First-principles data

Task: estimate the r2SCAN+rVV10 result for Bi2TiAlO6 in No. 38 (remark: doubtful: it includes the strain energy of another functional's geometry).
Answer: energy of formation -2.32 eV/atom